DFT results

We ran r2SCAN+rVV10 on Tl₂HfF₆ [C2/c, #15] and found that its net magnetization is 0.00 μB per atom.
When ScNbO₄ [C2/m, #12] is calculated with r2SCAN, the heat of formation is -3.19 eV/atom.